First-principles data

According to r2SCAN+rVV10, Bi2O2(C4O4) [C2/m] has a highest phonon frequency of 1818 cm-1, a mean phonon frequency of 540 cm-1, a Debye temperature of the mean phonon frequency of 1035 K, a widest phonon gap of 367 cm-1, a zero point energy of 100.4 meV/atom and an isochoric specific heat at 298 K of 0.341 J/(g K).

At the r2SCAN meta-GGA level, Y3BiO6 [R-3] shows a highest phonon frequency of 599 cm-1 and a highest longitudinal phonon frequency at gamma of 595 cm-1.

According to r2SCAN+U, SrCaCo(PO4)2 [P-1] has a highest phonon frequency of 1149 cm-1, a highest longitudinal phonon frequency at gamma of 1149 cm-1, a mean phonon frequency of 446 cm-1, a Debye temperature of the mean phonon frequency of 856 K, a widest phonon gap of 284 cm-1 and a zero point energy of 83.0 meV/atom.

According to r2SCAN+rVV10, Ag2HgGeSe3S [Cm] (remark: has imaginary modes; may be too low, without LO-TO splitting) has a highest phonon frequency of 373 cm-1.